Computed values

* initially bare monoclinic HfO2(-111), after adding 10.7 HF per nm², one impact of a neutral 25 eV Ar atom, normally incident, aimed 1.26 Å from H at depth 0.3 Å and 1.79 Å from F at depth 0.2 Å, substrate temperature 0 K, depths relative to the highest substrate atom, negative above it: r²SCAN molecular dynamics (remark: the total energy wasn't well conserved; one trajectory, not a mean) kinetic energy of the projectile (at 1.2 fs) 25.02 eV, kinetic energy of the projectile (at 7.1 fs) 24.94 eV, kinetic energy of the projectile (at 13 fs) 24.27 eV, kinetic energy of the projectile (at 19.1 fs) 21.98 eV, kinetic energy of the projectile (at 25.6 fs) 18.82 eV, kinetic energy of the projectile (at 32.8 fs) 13.02 eV
* (100)-oriented Si slab with a 2×1 reconstruction and every dimer atom singly terminated by F, one impact of a neutral 75 eV Ar atom, perpendicular incidence, impact site 0.1 Å from the centre of the largest hollow among the top atoms, path missing Si (1.2 Å below the top) by 1.89 Å and Si (2.5 Å below the top) by 0.15 Å, slab temperature 0 K, depth origin at the host's highest atom, increasing downward: r²SCAN molecular dynamics (remark: one trajectory, not a mean) kinetic energy of the projectile (at 504.9 fs) 0.14 eV
* low-cristobalite SiO2(101) carrying 4.9 non-geminal silanols per nm², with 2.5 HCl per nm² added, one impact of a neutral 50 eV Ar atom, incident along the normal, aimed at a point 0.1 Å from the highest Si atom, on a line that passes 1.16 Å from H 0.5 Å above the top and 0.81 Å from O 0.1 Å below the top, slab at 0 K, depths below the host's highest atom, negative above it: r²SCAN molecular dynamics (remark: one trajectory, not a mean) kinetic energy of the projectile (at 22.9 fs) 26.76 eV, kinetic energy of the projectile (at 28.7 fs) 20.41 eV, kinetic energy of the projectile (at 75.3 fs) 4.80 eV, kinetic energy of the projectile (at 126.3 fs) 2.36 eV, kinetic energy of the projectile (at 180.5 fs) 2.36 eV, kinetic energy of the projectile (at 254.9 fs) 2.34 eV